Simulation summary

Within PBEsol, nitrogen incorporated on the sulfur sublattice (site 1 of 2) in Hf₃ZrS₂Se₆ (space group P3m1) (site fraction 1/8) (remark: doubtful: it includes the strain energy of another functional's geometry) is found to have a substitutional energy of 1.00 eV.

Sb substituting for Te (site 5 of 5) in MgHg4Te5 (space group Cm) (1 in 15) was studied in PET-OMAD-S (machine-learned potential), where its substitutional energy equals 0.96 eV.

Within HSE06, strontium incorporated on the uranium sublattice in UAl₂ (space group Fd-3m) (site fraction 1/8) (remark: doubtful: it includes the strain energy of another functional's geometry) is found to have a substitutional energy of -1.15 eV.

Lutetium incorporated on the cadmium sublattice in hawleyite (CdS) (site fraction 1/16) was studied in PBEsol (remark: doubtful), where its substitutional energy equals -1.79 eV.

Lanthanum incorporated on the barium sublattice in BaCd₂ (space group Imma) (site fraction 1/8) was studied in PBEsol, where its substitutional energy equals 0.14 eV.

Iridium incorporated on the platinum sublattice in PtPd₃P (space group C2/m) (site fraction 1/6) was studied in PBEsol, where its substitutional energy equals 0.66 eV.

Within rev-vdW-DF2, yttrium incorporated on the lanthanum sublattice (15-fold site) in La₂Zn₅Sn (space group P2₁/m) (site fraction 1/8) (remark: doubtful: it includes the strain energy of another functional's geometry) is found to have a substitutional energy of 0.08 eV.

Within r2SCAN, chromium incorporated on the vanadium sublattice (6-fold site) in V₃Mo₃B₄ (space group C2) (site fraction 1/9) is found to have a substitutional energy of 1.24 eV.